We ran DFT-LDA on InGaAl2Sb4 (Cm) (remark: doubtful: it includes the strain energy of another functional's geometry) and found that its heat of formation is -0.1 eV/atom. When Y3BiO2S4 (Cm) is calculated with DFT-LDA (remark: doubtful: it includes the strain energy of another functional's geometry), the heat of formation is -2.3 eV/atom. When ordered ZnS₀.₂₅Se₀.₂₅Te₀.₅ (I4̄2m, #121) is calculated with HSE, the heat of formation is -0.7 eV/atom. When Fe₂MgO₃ (C2/m, #12) is calculated with r²SCAN (remark: not the ground state), the heat of formation is -1.8 eV/atom. When RuY₂Si (Amm2, #38) is calculated with r2SCAN+rVV10, the heat of formation is -0.7 eV/atom. We ran DFT-LDA on RbBaCO3F (P-6m2) and found that its heat of formation is -2.6 eV/atom. When Ag₅Ba (P6/mmm, #191) is calculated with PET-OMat-S (machine-learned potential), the heat of formation is -0.2 eV/atom. We ran r²SCAN on BiInO₄ (Cmcm, #63) and found that its heat of formation is -1.1 eV/atom. We ran r²SCAN on Ca₂BaS₃ (P3̄m1, #164) and found that its heat of formation is -2.4 eV/atom. When BiAl₂SbTe₄ (P2/m, #10) is calculated with BEEF-vdW, the heat of formation is -0.1 eV/atom. When HgBaNaAs (F4̄3m, #216) is calculated with r²SCAN, the heat of formation is -0.8 eV/atom. When Zr₃Te (Pm3̄n, #223) is calculated with SCAN (remark: doubtful: it includes the strain energy of another functional's geometry), the heat of formation is -0.4 eV/atom. We ran SCAN+rVV10 on Co₄Zr₃Ge₄ (Immm, #71) (remark: doubtful: it includes the strain energy of another functional's geometry) and found that its heat of formation is -0.7 eV/atom. When Al₂GaB₂As₅ (R3m, #160) is calculated with TPSS (remark: doubtful: it includes the strain energy of another functional's geometry), the heat of formation is -0.1 eV/atom. We ran PET-OMAD-S (machine-learned potential) on BeCaPH (P3m1, #156) and found that its heat of formation is -0.8 eV/atom. We ran r²SCAN on ThNa₂As₂ (P3̄m1, #164) and found that its heat of formation is -1.1 eV/atom. When CuCoRuW (Pmmm, #47) is calculated with r²SCAN, the heat of formation is 0.2 eV/atom. We ran HSE on WHfLi₂O₆ (R3̄, #148) and found that its heat of formation is -2.6 eV/atom. When AlGaInP₃ (Pmm2, #25) is calculated with r²SCAN, the heat of formation is -0.5 eV/atom. We ran optB88-vdW on CaPtMnSi2 (I-4m2) and found that its heat of formation is -0.7 eV/atom. We ran DFT-LDA on Ga₅N₃As₂ (R3m, #160) (remark: doubtful: it includes the strain energy of another functional's geometry) and found that its heat of formation is -0.3 eV/atom. When ZnPt₇ (Fm3̄m, #225) is calculated with r²SCAN, the heat of formation is -0.2 eV/atom. We ran SG4 on Zn₄PbTe₅ (Imm2, #44) and found that its heat of formation is -0.3 eV/atom. We ran HSE on LiScSe₂ (P3̄m1, #164) and found that its heat of formation is -1.8 eV/atom. We ran r2SCAN+SOC on Pd₂ScLa (P4/mmm, #123) and found that its heat of formation is -0.8 eV/atom. We ran MS2 on Na2LiSbSe4 (I-4) (remark: doubtful: it includes the strain energy of another functional's geometry) and found that its heat of formation is -0.8 eV/atom. We ran PET-MAD-S 1.6 (machine-learned potential) on RhCuW₄Ta₆ (I4/mmm, #139) and found that its heat of formation is -0.1 eV/atom. We ran GGA-PBEsol on Y₂OS₂ (Ibam, #72) and found that its heat of formation is -2.7 eV/atom. When YKTe₂ (P3̄m1, #164) is calculated with PET-OMat-S (machine-learned potential), the heat of formation is -1.4 eV/atom. When SrBa₂B₂O₆ (C2/m, #12) is calculated with SevenNet-0 (machine-learned potential), the heat of formation is -2.9 eV/atom. We ran GAM on ordered In₀.₂Ga₀.₈Sb₀.₄P₀.₆ (Cm, #8) and found that its heat of formation is -0.2 eV/atom. When Zn₃Au₂IrZr₃ (P6̄2m, #189) is calculated with GGA-PBEsol, the heat of formation is -0.5 eV/atom.